r2SCAN gives BaMg2Ni9 [R-3m] a total magnetic moment per atom of 0.3 Bohr magnetons per atom.

r2SCAN gives Gd2HfN3 (gadolinium hafnium nitride) [P-3m1] a total magnetic moment per atom of 0.0 Bohr magnetons per atom.

r2SCAN predicts that Sr3Ni4Ir2 intermetallic [C2/m] has a total magnetic moment per atom of 0.0 Bohr magnetons per atom.

r2SCAN predicts that Mg2Co intermetallic [Fddd] has a total magnetic moment per atom of 0.4 Bohr magnetons per atom.

r2SCAN predicts that Ba2PbOsO6 (barium lead osmium oxide) [P-1] has a total magnetic moment per atom of 0.2 Bohr magnetons per atom.

r2SCAN+U predicts that Ac2ZnFeO6 (actinium zinc iron oxide) [C2/m] has a total magnetic moment per atom of 0.4 Bohr magnetons per atom.

r2SCAN+U predicts that CuHg2TeO6 [C2/m] has a total magnetic moment per atom of 0.0 Bohr magnetons per atom.

r2SCAN+rVV10 predicts that MnSn2S3 (manganese tin sulfide) [Pnma] has a total magnetic moment per atom of 0.0 Bohr magnetons per atom.

r2SCAN+rVV10 predicts that Ti2Te3 (titanium telluride) [P21/m] has a total magnetic moment per atom of 0.4 Bohr magnetons per atom.

r2SCAN+rVV10 predicts that Rb2ThPuTe4 (rubidium thorium plutonium telluride) [P2/m] has a total magnetic moment per atom of 0.0 Bohr magnetons per atom.

r2SCAN predicts that CaPu2Se4 (calcium plutonium selenide) [I-42d] has a total magnetic moment per atom of 1.4 Bohr magnetons per atom.

r2SCAN predicts that LiMgRhO4 [Imma] has a total magnetic moment per atom of 0.0 Bohr magnetons per atom.

r2SCAN gives Ti5NbMn6 [Immm] a total magnetic moment per atom of 0.3 Bohr magnetons per atom.

r2SCAN gives Nb2CoNi3 intermetallic [P63/mmc] a total magnetic moment per atom of 0.5 Bohr magnetons per atom.

r2SCAN gives CeAl4 intermetallic [I4/mmm] a total magnetic moment per atom of 0.2 Bohr magnetons per atom.

r2SCAN+rVV10 gives K2RuBr2Cl4 [Fmmm] a total magnetic moment per atom of 0.0 Bohr magnetons per atom.

r2SCAN predicts that Mg3Ni4In intermetallic [P4/mmm] has a total magnetic moment per atom of 0.1 Bohr magnetons per atom.

r2SCAN+U gives CaBiFe2O6 (calcium bismuth iron oxide) [R3] a total magnetic moment per atom of 0.1 Bohr magnetons per atom.

r2SCAN gives Mn2TaGa [P4/mmm] a total magnetic moment per atom of 0.0 Bohr magnetons per atom.

r2SCAN predicts that Ni8Pt intermetallic [I4/mmm] has a total magnetic moment per atom of 0.7 Bohr magnetons per atom.

r2SCAN predicts that K3NaRu2O8 (potassium sodium ruthenium oxide) [C2/c] has a total magnetic moment per atom of 0.0 Bohr magnetons per atom.

r2SCAN+rVV10 gives ThBi intermetallic [Pm-3m] a total magnetic moment per atom of 0.4 Bohr magnetons per atom.

r2SCAN predicts that Mg3CoPd2In3 intermetallic [P-62m] has a total magnetic moment per atom of 0.0 Bohr magnetons per atom.

r2SCAN gives ordered Ba2.5Sr0.5Pt2 [C2/m] a total magnetic moment per atom of 0.1 Bohr magnetons per atom.